Calculated properties

Formula	Space group	Method	Crystal density [g/cm3]	Energy above the lowest-energy combination of other phases [meV atom⁻¹]	Cohesive energy (E_coh) [eV atom⁻¹]	experimental value
2H-barium manganite	No. 194	DFT (PBE)	5.78	-36	5.34	BaMnO3 (β, hexagonal, P63/mmc): density = 6.11 g/cm³ (X-ray density)